compound  space group  case  functional  remark  result
MgO  Fm-3m  P on O's site, net spin 1 μB at charge +2 and 2 μB at charge +1  HSE06  one charge is never the lowest (negative U)  charge-state transition level (+1/+2) referenced to the VBM 1.74 eV; charge-state transition level (+1/+2) under the CBM 4.80 eV
baddeleyite-type hafnium oxide  -  Cr in an interstitial position  r2SCAN with HSE06 band edges  a lower state may be missing; less sure for a partly filled d or f shell; a charge may not be stable; the host's gap may be too narrow  charge-state transition level (−2/−1) referenced to the VBM 5.43 eV; charge-state transition level (−2/−1) under the CBM 0.25 eV
IGZO  P2/m  vacant O site next to a vacant O site, with its cations ordered, on the O site with 2 Ga + 2 Zn neighbours at a mean 1.99 Å and the O site with 2 Ga + 2 Zn neighbours at a mean 1.99 Å, net spin 1 μB at charge +1 and 0 μB at charge 0, in a metastable form at charge +1  HSE06  one charge is never the lowest (negative U)  charge-state transition level (0/+1) referenced to the VBM 2.24 eV; charge-state transition level (0/+1) under the CBM 0.78 eV
β-Ga2O3  C2/m  Cr on Ga's site, on the 4i site with 6 O neighbours at a mean 2.00 Å  HSE06  less sure for a partly filled d or f shell; the host's gap may be too narrow; this method missed its lab check  charge-state transition level (0/+1) referenced to the VBM 1.22 eV; charge-state transition level (0/+1) under the CBM 3.01 eV
PZT 50/50  R3m  H substituting for O, on the 9b site with 1 Ti + 1 Zr neighbours at a mean 2.05 Å  DD-RSH-CAM  the carriers may be the host's own; a charge may not be stable; this method missed its lab check  charge-state transition level (−1/0) referenced to the VBM 4.16 eV; charge-state transition level (−1/0) under the CBM 0.23 eV
4H-silicon carbide  -  Cr in an interstitial position  G0W0 from r2SCAN + r2SCAN relaxation energies  a lower state may be missing; less sure for a partly filled d or f shell; the host's gap may be too narrow; not converged with the cell's size; not checked against measurements  charge-state transition level (0/+1) referenced to the VBM 2.45 eV
ordered Hf0.5Zr0.5O2  Pc  H in an interstitial position next to C substituting for O, an ordered alloy, in its lowest form at each charge  DD-r2SCAN  its two charges lie on unlike sites or axes; not checked against measurements  charge-state transition level (−1/+1) referenced to the VBM 3.28 eV; pressure coefficient of ε(+1/-1) − EV 3 meV/GPa; pressure coefficient of EC − ε(+1/-1) 10 meV/GPa
tetragonal lead titanate  P4mm  Hf substituting for Pb  r2SCAN with HSE06 band edges + a polaron self-interaction correction  spin-orbit coupling matters here, and is left out; less sure for a partly filled d or f shell; the host's gap is unsure  charge-state transition level (+1/+2) referenced to the VBM 2.79 eV; charge-state transition level (+1/+2) under the CBM 0.27 eV
C  Fd-3m  O on C's site  HSE06  a charge may not be stable; the host's gap may be too narrow  charge-state transition level (−2/−1) referenced to the VBM 5.14 eV; charge-state transition level (−2/−1) under the CBM 0.16 eV
oxygen interstitial (O_i) in amorphous In-Zn oxide with In:Zn = 1:2  -  at a site where it rests at charge 0 as a peroxide ion, with O bonded to In at 2.18 Å, In at 2.23 Å, In at 2.32 Å, and O bonded to Zn at 2.02 Å, Zn at 2.05 Å, Zn at 2.27 Å  HSE06  a learned potential made the glass; not checked against measurements, and a related check on crystals missed; one site in one model; includes a lasting rearrangement of the glass  charge-state transition level (−2/0) referenced to the VBM 1.39 eV
2H-WSe2  P63/mmc  interstitial Ti  HSE06  a lower state may be missing; a less sure level; may be too deep; less sure for a partly filled d or f shell; this method missed its lab check  charge-state transition level (0/+1) referenced to the VBM 1.45 eV; charge-state transition level (0/+1) under the CBM 0.07 eV
α-tellurium dioxide  P41212  As substituting for O  G0W0 from r2SCAN + r2SCAN relaxation energies  the host's gap may be too narrow; not converged with the cell's size; not checked against measurements  charge-state transition level (+1/+3) referenced to the VBM 2.31 eV; charge-state transition level (−1/+1) referenced to the VBM 2.48 eV